Computed values

compound; symmetry; case; theory; remark; result
tetragonal PdPb₂; No. 140; silver-on-palladium substitution, 1 of 8 replaced; PBE; -; ΔE_sub 0.58 eV
CoAuPb4; I422; (100) surface, 6.9 Å film; PBEsol; doubtful: it includes the strain energy of another functional's geometry; E_surf 0.53 J/m^2
monoclinic ordered Hf₀.₅Zr₀.₅O₂(1 0 0); No. 4; 15.1 Å thick film; PBEsol; -; ionization energy 7.27 eV
monoclinic SnGe₂Te₃(0 1 0); No. 8; 4.2 Å thick film; HSE03; -; ionization energy 4.52 eV